Calculated properties

Formula; Symmetry; System; Theory; Result
Ca2PtSn; Cmc21; -; r2SCAN; "density 6.489 g/cm³; mean distance to the nearest neighbour 2.841 Å; lattice constant a 4.707 Å; lattice constant b 10.22 Å; lattice constant c 8.383 Å; mean distance from the Ca site to its first shell of neighbours 3.375 Å"
Ta3Nb2Fe; Cmmm, No. 65; antiferromagnetic order between adjacent (001) planes; r2SCAN; "density 12.86 g/cm³; mean distance to the nearest neighbour 2.754 Å"
Co2Ir3NiAl6; Pm, No. 6; -; r2SCAN; "density 10.05 g/cm³; mean distance to the nearest neighbour 2.493 Å; lattice constant a 6.562 Å; lattice constant b 2.931 Å; lattice constant c 8.303 Å; β of the conventional cell 108.8 °"
CdZn3Se3Te; R3m, No. 160; -; r2SCAN; "density 5.449 g/cm³; mean distance to the nearest neighbour 2.488 Å; lattice constant a 4.165 Å; lattice constant c 40.97 Å; mean distance from the Cd site to its 4 nearest neighbours 2.667 Å"
InAl3N2P2; Cmm2, No. 35; -; PBEsol; "density 3.727 g/cm³; mean distance to the nearest neighbour 2.086 Å; lattice constant a 6.991 Å; lattice constant b 7.251 Å; lattice constant c 5.023 Å; mean distance from the P site to its 4 nearest neighbours 2.347 Å"
MgZn3W4Se16; C2; -; r2SCAN; "density 6.111 g/cm³; mean distance to the nearest neighbour 2.440 Å; lattice constant a 12.43 Å; lattice constant b 16.06 Å; lattice constant c 7.376 Å; β of the conventional cell 125.0 °"
BaAg2Ga3; P6/mmm; -; r2SCAN; "density 7.266 g/cm³; mean distance to the nearest neighbour 2.878 Å; lattice constant a 5.753 Å; lattice constant c 4.483 Å; mean distance from the Ba site to its 18 nearest neighbours 3.538 Å"
Co6Cu3AlIn2; C2/m, No. 12; -; PBEsol; "density 8.984 g/cm³; mean distance to the nearest neighbour 2.481 Å; lattice constant a 8.967 Å; lattice constant b 5.202 Å; lattice constant c 6.347 Å; β of the conventional cell 90.50 °"
Ag8Cd; I4/mmm, No. 139; -; r2SCAN; "density 10.23 g/cm³; mean distance to the nearest neighbour 2.899 Å; lattice constant a 8.755 Å; lattice constant c 4.132 Å; mean distance from the Cd site to its 12 nearest neighbours 2.932 Å"
Y4SiGeTe2; Imma, No. 74; Imma configuration, 46% heteroatomic pairs; r2SCAN; "density 5.340 g/cm³; mean distance to the nearest neighbour 2.965 Å; lattice constant a 8.547 Å; lattice constant b 8.559 Å; lattice constant c 12.10 Å"
ordered GaTe0.5Se0.5; P3m1, No. 156; -; HSE06+D3; "density 5.160 g/cm³; mean distance to the nearest neighbour 2.506 Å; lattice constant a 3.923 Å; lattice constant c 33.41 Å; mean distance from the Ga site to its 4 nearest neighbours 2.536 Å"
Ga5N3As2; R3m, No. 160; -; r2SCAN; "density 5.784 g/cm³; mean distance to the nearest neighbour 2.071 Å; lattice constant a 3.505 Å; lattice constant c 43.74 Å; mean distance from the As site to its 4 nearest neighbours 2.338 Å"
KAlSeS; P-1, No. 2; P-1 configuration, 43% heteroatomic pairs; HSE06; "density 2.503 g/cm³; mean distance to the nearest neighbour 2.540 Å; lattice constant a 7.649 Å; lattice constant b 7.656 Å; lattice constant c 8.221 Å"
LiTmSe2; R-3m, No. 166; -; PBEsol; "density 6.363 g/cm³; mean distance to the nearest neighbour 2.785 Å; lattice constant a 3.997 Å; lattice constant c 18.89 Å; mean distance from the Li site to its 6 nearest neighbours 2.777 Å"
ScBi3Se2Te4; Imm2, No. 44; -; r2SCAN; "density 7.171 g/cm³; mean distance to the nearest neighbour 2.949 Å; lattice constant a 4.056 Å; lattice constant b 6.087 Å; lattice constant c 25.14 Å; mean distance from the Sc site to its 6 nearest neighbours 2.898 Å"
BeHg2Se2Te; P3m1, No. 156; -; PBEsol; "density 7.267 g/cm³; mean distance to the nearest neighbour 2.462 Å; lattice constant a 4.204 Å; lattice constant c 10.39 Å; mean distance from the Hg site to its 4 nearest neighbours 2.657 Å"
C20H28O4; P-1, No. 2; -; HSE06+D3; "density 1.281 g/cm³; mean distance to the nearest neighbour 1.157 Å; lattice constant a 5.740 Å; lattice constant b 6.329 Å; lattice constant c 12.55 Å; mean distance from the O site to its 2 nearest neighbours 1.387 Å"
PbCdSn2Se4; Cmme, No. 67; -; PBEsol; "density 6.992 g/cm³; mean distance to the nearest neighbour 2.895 Å; lattice constant a 8.387 Å; lattice constant b 11.76 Å; lattice constant c 8.406 Å"
MgScAlTe4; I-4, No. 82; -; r2SCAN; "density 4.128 g/cm³; mean distance to the nearest neighbour 2.685 Å; lattice constant a 6.214 Å; lattice constant c 12.64 Å; mean distance from the Sc site to its 4 nearest neighbours 2.803 Å"
Mg2Zn3SSe4; R3m, No. 160; -; HSE06; "density 4.164 g/cm³; mean distance to the nearest neighbour 2.452 Å; lattice constant a 4.057 Å; lattice constant c 49.75 Å; mean distance from the Mg site to its 4 nearest neighbours 2.513 Å"
RbKZnTe; F-43m, No. 216; -; PBEsol; "density 3.748 g/cm³; mean distance to the nearest neighbour 3.575 Å; lattice constant a 8.256 Å; mean distance from the Zn site to its 8 nearest neighbours 3.575 Å"
Cs2Ca2H2Cl3F; Cmme; -; HSE06; "density 3.017 g/cm³; mean distance to the nearest neighbour 2.662 Å; lattice constant a 10.40 Å; lattice constant b 11.09 Å; lattice constant c 9.029 Å"
Ru3AgCo3; R3m, No. 160; -; PBEsol; "density 11.05 g/cm³; mean distance to the nearest neighbour 2.508 Å; lattice constant a 2.615 Å; lattice constant c 44.74 Å; mean distance from the Ag site to its 12 nearest neighbours 2.743 Å"
FeMgSe; P-3m1, No. 164; -; r2SCAN+D3(BJ); "density 4.255 g/cm³; mean distance to the nearest neighbour 2.419 Å; lattice constant a 4.134 Å; lattice constant c 8.390 Å; mean distance from the Mg site to its 10 nearest neighbours 2.907 Å"